We ran HSE06 on Ni₂Sc₂O₇ (Fd-3m) and found that its theoretical direct band gap is 2.00 eV.